formula; symmetry; case; method; remark; defect formation energy [eV]
Ti-In-Sn compound Ti₁₂InSn₃; Pmmm, orthorhombic; neutral Ti monovacancy (site 4 of 5), 32-atom cell, from the pure elements; WC; doubtful: it includes the strain energy of another functional's geometry; 1.90
beryllium aluminum telluride BeAl₂Te₄; I4̄, tetragonal; neutral Xe interstitial, 35-atom cell, from the pure elements; r2SCAN; -; 5.13
Ca-La compound Ca₃La₂; R3̄m, rhombohedral; neutral native Ca interstitial, 35-atom cell, Ca-rich; OFR2; doubtful: it includes the strain energy of another functional's geometry; 1.79
MgCdZn6O8; P3m1; neutral O vacancy (site 3 of 4), 32-atom cell, from the pure elements; SCAN+rVV10; doubtful: it includes the strain energy of another functional's geometry; 4.97
zirconium titanium niobium nitride ZrTiNbN₃; I4mm, tetragonal; neutral Nb monovacancy, 30-atom cell, from the pure elements; PBEsol; doubtful; 1.30
CrAlF6; P-31c; neutral Cr vacancy, 48-atom cell, from the pure elements; PBEsol; -; 9.81
Ru-Cu-Al compound RuCuAl₄; P4/mmm, tetragonal; neutral Cu monovacancy, 24-atom cell, from the pure elements; PBEsol; -; 1.01
titanium palladium telluride TiPd₉Te₂; P4/mmm, tetragonal; neutral Te monovacancy, 24-atom cell, from the pure elements; r²SCAN+rVV10+SOC; doubtful: it includes the strain energy of another functional's geometry; 1.97
Au3InGaSn; P21/m; neutral Sn vacancy, 24-atom cell, from the pure elements; r²SCAN+SOC; doubtful: it includes the strain energy of another functional's geometry; 0.83
Ti6CuAl; P-6m2; neutral Al-on-Ti antisite (site 1 of 2), 24-atom cell, from the pure elements; LDA; doubtful: it includes the strain energy of another functional's geometry; -0.41
Au-Ag-In-Sn compound Au₄Ag₅InSn₂; P3m1, trigonal; neutral Sn-on-In antisite defect, 48-atom cell, from the pure elements; r2SCAN; -; 0.36
Ru-Pt-Ni-Al compound RuPtNiAl₃; P4mm, tetragonal; neutral Pt monovacancy, 24-atom cell, from the pure elements; HSE06; doubtful: it includes the strain energy of another functional's geometry; 2.44